Computed values

Formula	Symmetry	Functional	Real part of the relative permittivity at 633 nm	Imaginary part of the dielectric constant at a wavelength of 633 nm
Ag2Zn2Al	C2/c	r2SCAN	-2.2	28
Y4SnTeSe2	P2/m	r2SCAN+rVV10	3.8	8.1
Sr3Ca	Pm-3m	r2SCAN	-8.7	4.8
SrMg2In	Cmcm	r2SCAN	-5.3	16